1. Ba10Ge7O3 (P-6m2): r²SCAN density of states at the Fermi level 0.37 per eV per atom
2. Sr2PdIn3 (P63/mmc): r²SCAN density of states at the Fermi level 0.43 per eV per atom
3. ScZrRhAu (P4mm): r²SCAN density of states at the Fermi level 0.83 per eV per atom
4. ZrTiBi (I4/mmm): r²SCAN density of states at the Fermi level 0.47 per eV per atom
5. MnFe (Cm): r²SCAN density of states at the Fermi level 0.66 per eV per atom
6. Y4Ir2Ag (R-3m): r²SCAN density of states at the Fermi level 0.64 per eV per atom
7. Nb5RuIr4 (P4/mmm): r²SCAN density of states at the Fermi level 0.84 per eV per atom
8. Pd5CuZn2 (Pbam): r²SCAN density of states at the Fermi level 0.40 per eV per atom
9. VFe3Pt4 (Pmma): r²SCAN density of states at the Fermi level 0.59 per eV per atom
10. Ca2AgAu7 (P-4m2): r²SCAN density of states at the Fermi level 0.40 per eV per atom
11. Y3Zn9Sn2 (Immm): r²SCAN density of states at the Fermi level 0.36 per eV per atom
12. V2PdPt (P4/mmm): r²SCAN density of states at the Fermi level 0.91 per eV per atom